First-principles data

MgZnCd5O7 (Cm) by r2SCAN meta-GGA -> average bond length from Zn to its 4 closest atoms 1.986 Å, average bond length from Cd to its 4 closest atoms 2.194 Å
Mg2Pd3Sn2 (R3m) by r2SCAN+D3(BJ) -> heat of formation -0.66 eV per atom
Hf2MnRu (Fm-3m), in the Ta2MnRu lattice by DFT (PBEsol) (remark: without LO-TO splitting) -> highest Γ-point phonon frequency 238 1/cm
WV3N4 (Pmm2), in the WMo3N4 lattice by DFT-LDA -> calculated energy band gap 0.00 eV